Relaxed structures from a DFT study of F on O's site in BeO (P63mc)

They can include metastable forms and reference structures, such as a clean host or a free molecule. Learned potentials proposed many of the starting structures, and made any amorphous part.

A periodic cell (Be112FO111, net moment 1 μB), relaxed in HSE06:
224
Lattice="-1.3454 -11.6513 4.3706 -9.4176 -6.9908 -4.3706 9.4176 2.3303 -8.7411" pbc="T T T"
O -0.01 -7.798 -11.454
O -1.339 -5.445 -11.454
O 2.704 -3.094 -11.468
O 1.346 -5.555 -11.351
Be 1.347 -3.935 -11.011
Be -0.018 -6.258 -10.884
O -1.379 -13.164 -9.276
O -0.001 -10.867 -9.28
O -1.352 -8.549 -9.274
O 1.345 -8.547 -9.271
O -2.692 -6.216 -9.279
O 1.346 -3.893 -9.299
O 4.036 -3.886 -9.28
O 5.383 -1.553 -9.282
O -0.015 -6.231 -9.248
O 2.707 -6.23 -9.248
Be 1.346 -5.441 -8.752
Be 0.01 -3.115 -8.759
Be 2.682 -3.114 -8.759
Be -1.413 -14.715 -8.725
Be 0 -12.413 -8.747
Be -1.351 -10.096 -8.744
Be 1.348 -10.097 -8.743
Be -2.695 -7.768 -8.744
Be -0.005 -7.778 -8.731
Be 2.694 -7.777 -8.732
Be -1.349 -5.441 -8.736
Be 4.041 -5.439 -8.737
Be 5.379 -3.106 -8.747
Be 6.73 -0.777 -8.746
Be 8.103 1.552 -8.735
O -1.357 -14.746 -7.1
O -2.697 -12.421 -7.091
O 0 -12.425 -7.097
O 2.698 -12.422 -7.091
O -4.042 -10.093 -7.093
O -1.348 -10.098 -7.093
O 1.347 -10.1 -7.093
O 4.043 -10.098 -7.092
O -5.389 -7.764 -7.095
O -2.695 -7.767 -7.093
O -0.002 -7.774 -7.085
O 2.691 -7.773 -7.086
O 5.377 -7.765 -7.099
O -4.031 -5.436 -7.101
O -1.347 -5.437 -7.089
O 1.345 -5.438 -7.094
O 4.036 -5.435 -7.089
O 6.719 -5.43 -7.101
O 0.003 -3.109 -7.101
O 2.688 -3.108 -7.101
O 5.377 -3.105 -7.096
O 8.067 -3.116 -7.094
O 4.036 -0.778 -7.1
O 6.725 -0.78 -7.093
Be -2.691 -15.542 -6.556
Be -4.037 -13.205 -6.562
Be -1.346 -13.196 -6.557
Be 1.347 -13.196 -6.556
Be -5.384 -10.873 -6.561
Be -2.696 -10.87 -6.558
Be 0 -10.873 -6.561
Be 2.696 -10.872 -6.558
Be -4.043 -8.541 -6.556
Be -1.35 -8.545 -6.558
Be 1.345 -8.548 -6.556
Be 4.037 -8.545 -6.56
Be -5.377 -6.209 -6.582
Be -2.69 -6.214 -6.561
Be 0.001 -6.215 -6.562
Be 2.689 -6.214 -6.562
Be 5.378 -6.211 -6.561
Be -1.341 -3.884 -6.562
Be 1.346 -3.885 -6.564
Be 4.032 -3.881 -6.562
Be 6.719 -3.881 -6.561
Be 2.691 -1.556 -6.569
Be 5.379 -1.553 -6.562
Be 8.065 -1.567 -6.555
Be 6.728 0.774 -6.561
O -5.378 -15.536 -4.915
O -2.689 -15.54 -4.91
O -6.723 -13.207 -4.913
O -4.033 -13.21 -4.913
O -1.343 -13.204 -4.911
O 1.345 -13.203 -4.911
O -5.376 -10.888 -4.911
O -2.692 -10.873 -4.91
O 0 -10.873 -4.911
O 2.695 -10.873 -4.909
O 5.394 -10.872 -4.906
O -6.727 -8.586 -4.894
O -4.048 -8.54 -4.907
O -1.35 -8.544 -4.91
O 1.345 -8.545 -4.909
O 4.038 -8.544 -4.911
O 6.733 -8.536 -4.925
O -5.386 -6.205 -4.925
O -2.691 -6.213 -4.911
O 0 -6.213 -4.911
O 2.688 -6.213 -4.91
O 5.375 -6.21 -4.91
O -1.34 -3.882 -4.909
O 1.345 -3.883 -4.91
O 4.031 -3.88 -4.909
O 6.715 -3.871 -4.909
O 2.689 -1.552 -4.915
O 5.376 -1.55 -4.91
Be -5.377 -17.088 -4.383
Be -6.721 -14.756 -4.383
Be -4.031 -14.761 -4.378
Be -5.375 -12.436 -4.377
Be -2.69 -12.43 -4.38
Be 0.001 -12.428 -4.379
Be 2.692 -12.429 -4.379
Be -6.719 -10.128 -4.367
Be -4.04 -10.096 -4.377
Be -1.347 -10.097 -4.379
Be 1.348 -10.098 -4.379
Be 4.045 -10.099 -4.378
Be -5.412 -7.767 -4.365
Be -2.699 -7.767 -4.378
Be -0.002 -7.766 -4.381
Be 2.691 -7.766 -4.379
Be 5.375 -7.764 -4.38
Be -6.661 -5.398 -4.353
Be -4.028 -5.433 -4.38
Be -1.343 -5.437 -4.377
Be 1.344 -5.436 -4.377
Be 4.03 -5.434 -4.377
Be 6.71 -5.415 -4.372
Be -2.683 -3.106 -4.374
Be 0.003 -3.106 -4.374
Be 2.687 -3.105 -4.374
Be 5.374 -3.099 -4.374
Be 4.033 -0.775 -4.38
Be -8.069 -7.902 -4.226
O -6.718 -14.753 -2.731
O -4.031 -14.76 -2.726
O -8.071 -12.439 -2.722
O -5.373 -12.436 -2.725
O -2.689 -12.431 -2.73
O 0 -12.428 -2.728
O -6.717 -10.128 -2.713
O -4.037 -10.099 -2.728
O -1.346 -10.097 -2.73
O 1.347 -10.097 -2.73
O 4.041 -10.098 -2.729
O -5.387 -7.774 -2.713
O -2.694 -7.766 -2.73
O 0 -7.764 -2.733
O 2.694 -7.766 -2.731
O 5.384 -7.77 -2.729
O -4.036 -5.438 -2.729
O -1.344 -5.436 -2.727
O 1.345 -5.437 -2.726
O 4.034 -5.436 -2.726
O -2.686 -3.106 -2.723
O 0.005 -3.101 -2.722
O 2.686 -3.101 -2.722
O 1.345 -0.749 -2.727
Be -8.059 -15.521 -2.199
Be -5.375 -15.533 -2.193
Be -9.419 -13.207 -2.19
Be -6.72 -13.204 -2.19
Be -4.031 -13.209 -2.192
Be -1.344 -13.208 -2.198
Be -8.072 -10.888 -2.181
Be -5.374 -10.888 -2.187
Be -2.694 -10.878 -2.203
Be 0.001 -10.874 -2.203
Be 2.696 -10.877 -2.203
Be -4.036 -8.545 -2.193
Be -1.347 -8.538 -2.205
Be 1.347 -8.538 -2.205
Be 4.038 -8.545 -2.196
Be -5.379 -6.22 -2.185
Be -2.691 -6.213 -2.194
Be 0 -6.213 -2.193
Be 2.691 -6.213 -2.193
Be -4.033 -3.883 -2.19
Be -1.342 -3.883 -2.189
Be 1.346 -3.884 -2.186
Be 0.008 -1.547 -2.173
Be 2.683 -1.547 -2.173
Be -6.708 -8.588 -2.143
F -9.422 -17.404 -0.86
O -2.698 -10.878 -0.557
O 2.7 -10.876 -0.558
O -1.348 -8.533 -0.559
O 1.349 -8.533 -0.559
O -8.04 -15.497 -0.535
O -5.373 -15.531 -0.54
O -6.717 -13.193 -0.538
O -4.03 -13.206 -0.539
O -1.343 -13.204 -0.544
O -5.377 -10.879 -0.535
O 0 -10.869 -0.55
O -4.033 -8.545 -0.541
O -2.695 -6.214 -0.543
O -0.001 -6.217 -0.541
O -1.35 -3.896 -0.539
O 1.346 -3.901 -0.534
O 0.003 -1.593 -0.522
Be -1.367 -10.083 -0.054
Be 1.367 -10.083 -0.053
Be -6.71 -14.738 -0.001
Be -5.373 -12.426 -0.002
Be -2.687 -12.429 -0.009
Be 0 -12.432 -0.024
Be -4.038 -10.097 -0.01
Be -2.694 -7.763 -0.012
Be 0 -7.767 -0.014
Be -1.35 -5.444 -0.006
Be 1.346 -5.447 -0.004
Be -0.007 -3.136 0.004
O -2.683 -12.426 1.647
O -1.378 -10.075 1.576
O 1.378 -10.075 1.577
O 0 -7.772 1.644
Be -0.001 -10.816 1.965
Be -4.028 -13.204 2.185
Be -2.695 -10.871 2.159
Be -1.359 -8.529 2.171

A periodic cell (Be112FO111, charge -1), relaxed in HSE06:
224
Lattice="-1.3454 -11.6513 4.3706 -9.4176 -6.9908 -4.3706 9.4176 2.3303 -8.7411" pbc="T T T"
O 0 -7.762 -11.46
O -1.341 -5.436 -11.458
O 1.346 -5.435 -11.457
O 2.682 -3.095 -11.449
Be 0 -6.212 -10.925
Be 1.349 -3.879 -10.915
O -1.33 -13.203 -9.271
O 0.007 -10.878 -9.285
O -1.338 -8.553 -9.269
O 1.343 -8.535 -9.283
O -2.684 -6.222 -9.274
O -0.003 -6.223 -9.272
O 2.691 -6.215 -9.272
O 1.33 -3.912 -9.261
O 4.03 -3.882 -9.257
O 5.448 -1.589 -9.223
Be 1.353 -10.095 -8.772
Be -4.038 -5.453 -8.763
Be -1.338 -14.755 -8.735
Be 0.027 -12.428 -8.728
Be -1.335 -10.105 -8.734
Be -2.688 -7.779 -8.738
Be 0 -7.773 -8.738
Be 2.693 -7.767 -8.741
Be -1.346 -5.443 -8.743
Be 1.339 -5.448 -8.734
Be 4.036 -5.432 -8.735
Be -0.001 -3.111 -8.734
Be 2.668 -3.137 -8.677
Be 5.38 -3.102 -8.709
Be 6.726 -0.778 -8.716
Be 8.069 1.553 -8.739
O -1.345 -14.759 -7.084
O -2.685 -12.43 -7.089
O 0.01 -12.444 -7.079
O -4.029 -10.103 -7.081
O -1.331 -10.11 -7.083
O 1.361 -10.121 -7.112
O 4.04 -10.074 -7.083
O -5.381 -7.772 -7.086
O -2.68 -7.778 -7.084
O 0.006 -7.779 -7.087
O 2.691 -7.77 -7.089
O 5.385 -7.762 -7.086
O -4.027 -5.463 -7.127
O -1.341 -5.442 -7.091
O 1.342 -5.448 -7.081
O 4.037 -5.445 -7.081
O 6.73 -5.438 -7.085
O 0.003 -3.109 -7.081
O 5.381 -3.122 -7.064
O 8.069 -3.107 -7.089
O 6.737 -0.775 -7.068
O 2.686 -3.138 -7.041
O 4.029 -0.786 -6.957
Be -2.687 -15.538 -6.557
Be -4.031 -13.205 -6.563
Be -5.378 -10.872 -6.559
Be -2.681 -10.878 -6.552
Be -1.337 -8.558 -6.552
Be 1.356 -8.566 -6.556
Be -4.034 -8.546 -6.558
Be -5.379 -6.219 -6.569
Be -2.684 -6.226 -6.563
Be 0.002 -6.225 -6.553
Be 2.691 -6.221 -6.551
Be 5.384 -6.215 -6.552
Be -1.339 -3.885 -6.559
Be 8.068 -1.552 -6.551
Be 2.713 -1.543 -6.552
Be 5.349 -1.539 -6.557
Be 6.727 0.771 -6.552
Be -1.337 -13.206 -6.545
Be 0.03 -10.904 -6.544
Be 2.658 -10.949 -6.514
Be 4.038 -8.553 -6.547
Be 1.344 -3.892 -6.536
Be 4.038 -3.888 -6.535
Be 6.724 -3.882 -6.547
Be 1.346 -13.209 -6.386
Be 2.631 -12.466 -4.951
O -5.379 -15.533 -4.91
O -2.69 -15.542 -4.91
O -6.73 -13.199 -4.916
O -4.039 -13.2 -4.92
O -1.376 -13.207 -4.892
O -5.38 -10.865 -4.912
O -2.692 -10.873 -4.9
O -0.001 -10.883 -4.887
O 5.385 -10.873 -4.894
O 2.695 -10.803 -4.857
O -6.725 -8.537 -4.902
O -4.037 -8.54 -4.903
O -1.345 -8.55 -4.901
O 1.34 -8.544 -4.903
O 4.045 -8.532 -4.895
O 6.733 -8.541 -4.901
O -5.38 -6.208 -4.913
O -2.684 -6.225 -4.911
O -0.001 -6.219 -4.902
O 2.691 -6.216 -4.9
O 5.39 -6.211 -4.9
O -1.339 -3.887 -4.908
O 1.339 -3.892 -4.889
O 4.04 -3.889 -4.885
O 6.737 -3.888 -4.895
O 2.672 -1.564 -4.87
O 5.395 -1.565 -4.875
O 1.209 -13.285 -4.767
Be -6.728 -14.758 -4.394
Be -4.027 -14.754 -4.395
Be -5.375 -12.418 -4.397
Be -2.7 -12.428 -4.367
Be -6.726 -10.09 -4.375
Be -4.034 -10.091 -4.371
Be -1.34 -10.102 -4.365
Be -8.07 -7.759 -4.367
Be -5.381 -7.756 -4.367
Be -2.689 -7.768 -4.37
Be 0.001 -7.773 -4.371
Be 2.692 -7.775 -4.371
Be 5.385 -7.766 -4.368
Be -4.03 -5.432 -4.401
Be -1.346 -5.438 -4.371
Be 1.344 -5.442 -4.367
Be 4.039 -5.439 -4.368
Be 6.739 -5.437 -4.366
Be -2.696 -3.119 -4.374
Be -0.005 -3.11 -4.36
Be 2.688 -3.107 -4.363
Be 5.389 -3.107 -4.362
Be 1.34 -0.781 -4.361
Be 4.034 -0.782 -4.388
Be -0.037 -12.436 -4.307
Be 1.349 -10.105 -4.343
Be 4.035 -10.1 -4.348
O -4.014 -14.75 -2.759
O -8.094 -12.409 -2.765
O -5.366 -12.409 -2.762
O -8.074 -17.091 -2.727
O -6.722 -14.754 -2.745
O -2.698 -12.424 -2.714
O -0.028 -12.42 -2.672
O -6.725 -10.091 -2.723
O -4.036 -10.086 -2.72
O -1.353 -10.093 -2.712
O 1.332 -10.095 -2.699
O 4.045 -10.095 -2.701
O -5.383 -7.753 -2.715
O -2.696 -7.758 -2.719
O -0.005 -7.767 -2.72
O 2.689 -7.77 -2.719
O 5.385 -7.766 -2.718
O -4.048 -5.414 -2.741
O -1.349 -5.436 -2.721
O 1.343 -5.439 -2.718
O 4.037 -5.439 -2.719
O -2.672 -3.114 -2.711
O 0.002 -3.106 -2.713
O 2.692 -3.109 -2.711
O 1.342 -0.774 -2.707
Be -5.337 -15.564 -2.278
Be -6.731 -13.151 -2.281
Be -8.086 -15.542 -2.227
Be -9.422 -13.201 -2.197
Be -4.039 -13.203 -2.197
Be -1.352 -13.205 -2.165
Be -8.076 -10.864 -2.194
Be -5.378 -10.865 -2.191
Be -2.694 -10.871 -2.181
Be -0.005 -10.874 -2.168
Be 2.687 -10.917 -2.194
Be 1.342 -8.551 -2.186
Be 4.037 -8.552 -2.189
Be -6.724 -8.534 -2.183
Be -4.04 -8.531 -2.183
Be -1.352 -8.54 -2.186
Be -5.39 -6.175 -2.173
Be -2.704 -6.195 -2.186
Be -0.009 -6.214 -2.192
Be 2.689 -6.216 -2.193
Be -1.356 -3.878 -2.176
Be 1.344 -3.88 -2.188
Be -0.005 -1.552 -2.181
Be 2.692 -1.551 -2.186
Be -4.121 -3.878 -2.138
O -5.315 -15.586 -0.688
O -6.739 -13.117 -0.692
O -8.054 -15.524 -0.582
O -9.409 -17.855 -0.528
O -4.05 -13.21 -0.543
O -1.359 -13.209 -0.518
O -5.376 -10.864 -0.54
O -2.695 -10.875 -0.529
O -0.007 -10.873 -0.519
O 2.686 -10.865 -0.517
O -4.037 -8.541 -0.531
O -1.35 -8.545 -0.535
O 1.341 -8.54 -0.536
O -2.692 -6.22 -0.533
O -0.008 -6.213 -0.546
O -1.331 -3.882 -0.525
O 1.348 -3.874 -0.542
O 0.003 -1.547 -0.53
Be -6.663 -14.719 -0.384
Be -8.059 -17.066 0.013
Be -5.394 -12.423 -0.005
Be -2.704 -12.432 0.007
Be -4.038 -10.094 0.005
Be -1.349 -10.098 0.006
Be 1.347 -10.102 -0.006
Be -2.692 -7.764 0.002
Be -0.007 -7.764 -0.012
Be -1.354 -5.432 -0.002
Be 1.332 -5.427 -0.027
Be 0 -3.102 0
F -6.292 -14.498 1.036
O -0.005 -7.763 1.636
O -2.692 -12.425 1.656
O -1.345 -10.095 1.657
Be -4.05 -13.212 2.188
Be -2.693 -10.875 2.189
Be 0.001 -10.873 2.191
Be -1.345 -8.542 2.189

A periodic cell (Be112FO111, charge -2, net moment 1 μB), relaxed in HSE06:
224
Lattice="-1.3454 -11.6513 4.3706 -9.4176 -6.9908 -4.3706 9.4176 2.3303 -8.7411" pbc="T T T"
O 2.298 -2.92 -11.719
O 0.006 -7.762 -11.456
O -1.357 -5.445 -11.459
O 1.333 -5.424 -11.48
Be 1.291 -3.831 -10.992
Be 0.008 -6.201 -10.928
F 3.62 -3.224 -10.061
O -1.342 -13.209 -9.273
O 0.005 -10.857 -9.272
O -1.338 -8.532 -9.269
O 1.359 -8.527 -9.272
O -2.686 -6.212 -9.275
O 0.017 -6.202 -9.277
O 2.739 -6.176 -9.285
O 1.319 -3.861 -9.301
O 5.373 -1.601 -9.275
Be 1.394 -5.401 -8.754
Be 2.676 -3.063 -8.789
Be -1.357 -14.764 -8.739
Be -0.002 -12.421 -8.732
Be -1.345 -10.09 -8.733
Be 1.349 -10.088 -8.737
Be -2.692 -7.769 -8.741
Be 0.012 -7.752 -8.742
Be 2.716 -7.733 -8.741
Be -4.034 -5.441 -8.745
Be -1.334 -5.434 -8.745
Be 4.181 -5.384 -8.705
Be 5.378 -3.291 -8.719
Be 4.018 -0.807 -8.748
Be 6.703 -0.82 -8.74
Be 8.062 1.539 -8.74
Be 4.059 -3.921 -7.195
O -1.463 -14.75 -7.093
O -2.714 -12.413 -7.077
O 2.671 -12.448 -7.104
O -0.06 -12.348 -7.091
O -4.029 -10.083 -7.064
O -1.356 -10.067 -7.083
O 1.344 -10.092 -7.087
O 4.031 -10.116 -7.086
O -5.386 -7.765 -7.092
O -2.689 -7.757 -7.094
O 0.006 -7.759 -7.09
O 2.69 -7.78 -7.087
O 5.391 -7.812 -7.064
O -4.036 -5.434 -7.099
O -1.337 -5.435 -7.095
O 1.36 -5.434 -7.091
O 6.74 -5.449 -7.065
O -0.01 -3.109 -7.089
O 2.639 -3.073 -7.091
O 8.106 -3.1 -7.066
O 4.039 -0.785 -7.084
O 6.733 -0.777 -7.085
O 4.057 -5.548 -7.027
O 5.465 -3.086 -7.042
Be -2.732 -15.538 -6.551
Be -4.049 -13.204 -6.551
Be -1.369 -13.191 -6.562
Be 1.276 -13.231 -6.593
Be -5.382 -10.871 -6.571
Be 2.679 -10.902 -6.556
Be -4.035 -8.54 -6.556
Be -1.346 -8.528 -6.557
Be 1.352 -8.544 -6.557
Be -5.39 -6.211 -6.56
Be -2.684 -6.211 -6.565
Be 0.017 -6.205 -6.561
Be -1.342 -3.884 -6.556
Be 1.36 -3.88 -6.552
Be 2.691 -1.563 -6.552
Be 6.726 0.765 -6.558
Be -2.699 -10.859 -6.549
Be -0.02 -10.847 -6.548
Be 4.034 -8.559 -6.548
Be 2.707 -6.222 -6.536
Be 5.393 -6.239 -6.52
Be 6.741 -3.887 -6.526
Be 5.387 -1.573 -6.545
Be 8.078 -1.551 -6.549
O -5.383 -15.539 -4.905
O -2.707 -15.536 -4.898
O -6.718 -13.204 -4.899
O -4.041 -13.205 -4.895
O -1.37 -13.191 -4.901
O 1.264 -13.097 -4.878
O -5.381 -10.868 -4.897
O -2.695 -10.865 -4.893
O 2.689 -10.879 -4.905
O 5.372 -10.895 -4.902
O -0.023 -10.835 -4.895
O 4.029 -8.556 -4.897
O 6.712 -8.563 -4.903
O -6.737 -8.541 -4.919
O -4.033 -8.533 -4.913
O -1.343 -8.533 -4.909
O 1.347 -8.545 -4.903
O -5.398 -6.198 -4.926
O -2.679 -6.217 -4.931
O 0.006 -6.215 -4.906
O 2.685 -6.227 -4.884
O 5.396 -6.231 -4.874
O -1.348 -3.891 -4.903
O 1.343 -3.893 -4.897
O 6.744 -3.888 -4.879
O 2.694 -1.554 -4.9
O 5.386 -1.546 -4.89
O 4.04 -3.889 -4.771
Be -6.722 -14.756 -4.376
Be -4.039 -14.758 -4.368
Be -1.348 -14.752 -4.378
Be -5.378 -12.419 -4.369
Be -2.699 -12.423 -4.368
Be -0.034 -12.389 -4.356
Be -6.724 -10.087 -4.368
Be -4.04 -10.082 -4.361
Be -1.355 -10.081 -4.364
Be 1.343 -10.102 -4.372
Be 4.03 -10.113 -4.372
Be -8.081 -7.76 -4.387
Be -2.687 -7.763 -4.375
Be 0.005 -7.765 -4.371
Be 2.69 -7.768 -4.365
Be 5.375 -7.775 -4.361
Be -5.394 -7.75 -4.394
Be -4.035 -5.435 -4.404
Be -1.343 -5.445 -4.366
Be 1.356 -5.438 -4.367
Be 4.041 -5.407 -4.375
Be 6.727 -5.437 -4.357
Be -2.697 -3.118 -4.365
Be 0.007 -3.123 -4.368
Be 2.726 -3.131 -4.379
Be 5.354 -3.127 -4.377
Be 1.351 -0.794 -4.38
Be 4.038 -0.787 -4.372
O -5.379 -7.811 -2.782
O -3.924 -5.428 -2.809
O -4.037 -14.758 -2.72
O -6.719 -14.749 -2.738
O -8.058 -12.422 -2.712
O -5.378 -12.424 -2.715
O -2.696 -12.432 -2.715
O -0.02 -12.414 -2.7
O -6.724 -10.089 -2.715
O -4.027 -10.101 -2.711
O -1.344 -10.101 -2.712
O 1.347 -10.104 -2.718
O 4.032 -10.107 -2.718
O -2.649 -7.791 -2.736
O 0.015 -7.772 -2.719
O 2.686 -7.775 -2.712
O 5.348 -7.775 -2.71
O 4.032 -5.45 -2.69
O -1.313 -5.448 -2.717
O 1.356 -5.439 -2.713
O -2.693 -3.116 -2.717
O -0.002 -3.118 -2.716
O 2.677 -3.102 -2.697
O 1.337 -0.791 -2.74
Be -8.074 -15.519 -2.213
Be -5.384 -15.531 -2.194
Be -9.406 -13.199 -2.174
Be -6.721 -13.2 -2.182
Be -4.037 -13.205 -2.181
Be -1.347 -13.211 -2.184
Be -8.062 -10.862 -2.18
Be -5.374 -10.862 -2.178
Be -2.692 -10.88 -2.179
Be -0.003 -10.879 -2.18
Be 2.691 -10.892 -2.189
Be -1.33 -8.553 -2.181
Be 1.349 -8.551 -2.185
Be 4.024 -8.553 -2.184
Be -6.717 -8.507 -2.188
Be 0.018 -6.215 -2.18
Be 2.698 -6.214 -2.182
Be -4.056 -3.925 -2.181
Be -1.347 -3.9 -2.179
Be 1.35 -3.884 -2.179
Be -0.002 -1.568 -2.186
Be 2.684 -1.558 -2.192
Be -4.013 -8.526 -2.131
Be -4.908 -6.462 -2.061
Be -2.665 -6.243 -2.148
O -9.472 -17.897 -0.617
O -8.076 -15.485 -0.607
O -5.384 -15.527 -0.556
O -6.725 -13.2 -0.534
O -4.036 -13.215 -0.531
O -1.344 -13.225 -0.533
O -5.376 -10.888 -0.526
O -2.672 -10.917 -0.53
O 0.006 -10.882 -0.533
O 2.694 -10.877 -0.537
O -3.958 -8.659 -0.488
O -1.317 -8.561 -0.535
O 1.354 -8.548 -0.537
O -2.568 -6.231 -0.496
O 0.04 -6.215 -0.529
O -1.336 -3.889 -0.527
O 1.348 -3.884 -0.525
O -0.009 -1.566 -0.537
Be -8.155 -17.051 -0.07
Be -6.74 -14.766 -0.009
Be -2.683 -12.453 0.005
Be -5.385 -12.436 0.006
Be -4.014 -10.15 0.031
Be -1.343 -10.108 -0.004
Be 1.349 -10.103 -0.006
Be -2.678 -7.781 0.016
Be 0.007 -7.768 -0.003
Be -1.302 -5.436 0.028
Be 1.362 -5.435 0.007
Be -0.001 -3.108 0.005
O -1.357 -10.103 1.637
O 1.34 -10.096 1.633
O -0.002 -7.76 1.639
O -2.691 -12.45 1.655
Be -4.043 -13.226 2.191
Be -2.69 -10.896 2.195
Be -0.02 -10.889 2.151
Be -1.343 -8.549 2.19
